First-principles data

## ordered GaP0.2As0.6Sb0.2 (space group Imm2)
optB86b-vdW results
calculated minimum direct band gap: 0.236 eV

## GaAlAsSb (space group Pmm2), at 4.5 GPa
r²SCAN50 results
calculated minimum direct band gap: 3.201 eV

## YAl3O6 (space group R3), [0001] axis strained uniaxially by +1.5%
HISS results
calculated minimum direct band gap: 8.244 eV
total energy per atom referenced to zero strain: 1.974 meV/atom
uniaxial stress (tension positive): 4.527 GPa

## 1T-PtS2, (10-10) biaxial strain, ε = -3%
r²SCAN+D3(BJ) results
calculated minimum direct band gap: 0.910 eV